{"compound": "bilayer of α-In2Se3-type Ga2Te3 (fourfold side down) in AbBcA CaAbC stacking", "system": "sites lettered from the bottom, anions in capitals", "method": "LDA", "remark": "not checked against measurements; rough, as the gap is nearly or fully closed; a layer's own planes slip at some shifts, so it may keep its form only by symmetry", "ΔE relative to AbBcA BcCaB stacking [meV per unit cell]": 21.10, "van der Waals gap (distance between facing atomic planes) [angstrom]": 3.144, "change in electrostatic potential from the bottom vacuum to the top vacuum [mV]": -847.7, "interlayer shear mode frequency in the rigid-layer approximation [cm-1]": 12.9, "layer-breathing mode (LBM) frequency for rigid layers [cm-1]": 22.5}
{"compound": "bilayer of α-In2Se3-type Al2Te3 (fourfold side down) midway between AbBcA BcCaB and AbBcA CaAbC stacking", "system": "sites lettered from the bottom, anions in capitals", "method": "optB86b-vdW", "remark": "not checked against measurements; rough, as the gap is nearly or fully closed; sensitive to the choice of valence shells", "ΔE relative to AbBcA BcCaB stacking [meV per unit cell]": 25.26, "van der Waals gap (distance between facing atomic planes) [angstrom]": 3.572}